rhombohedral Sb₄Te₃ [R3̄m], +2.4% strain along [0001], no Poisson relaxation by r²SCAN+D3(BJ) → mean nearest-neighbour (NN) spacing 3.004 Å, shortest Sb–neighbor distance in the first coordination shell 2.916 Å, longest Sb bond length in the first coordination shell 3.179 Å
trigonal PtI₃ (platinum triiodide) [P321] by DFT (r2SCAN) → mean nearest-neighbour (NN) spacing 2.733 Å, lattice parameter along the a axis 7.027 Å, c lattice constant 9.796 Å, mean distance d_avg of the 2 nearest atoms from the I site 2.760 Å
tetragonal Zn₂HgMg₂S₅ [I4̄m2], in the Mg₂HgZn₂Se₅ lattice by DFT (r2SCAN) → mean nearest-neighbour (NN) spacing 2.517 Å, mean distance d_avg of the 4 nearest atoms from the S site 2.548 Å
β1-AlCu₃, +1% strain along [111], no Poisson relaxation by DFT (r2SCAN) → mean nearest-neighbour (NN) spacing 2.507 Å, shortest Cu–neighbor distance in the first coordination shell 2.507 Å, longest Cu bond length in the first coordination shell 2.530 Å
A15 CoV₃, -3% strain along [001], no Poisson relaxation by DFT (r2SCAN) → mean nearest-neighbour (NN) spacing 2.341 Å, shortest V–neighbor distance in the first coordination shell 2.238 Å, longest V bond length in the first coordination shell 2.813 Å
orthorhombic AlGa₄AsP₄ [Imm2], applied [100]–[010] shear of +2.25% by hybrid DFT (HSE06) → mean nearest-neighbour (NN) spacing 2.376 Å, shortest Ga–neighbor distance in the first coordination shell 2.370 Å, longest Ga bond length in the first coordination shell 2.428 Å
orthorhombic PtFeBaP₂ [F222], -4.5% strain along [110], no Poisson relaxation by DFT-PBEsol → mean nearest-neighbour (NN) spacing 2.482 Å, shortest Ba–neighbor distance in the first coordination shell 3.212 Å, longest Ba bond length in the first coordination shell 4.329 Å
cubic OsTa₃ [Pm3̄n], +1.5% strain along [110], no Poisson relaxation by DFT (r2SCAN) → mean nearest-neighbour (NN) spacing 2.657 Å, shortest Ta–neighbor distance in the first coordination shell 2.572 Å, longest Ta bond length in the first coordination shell 3.181 Å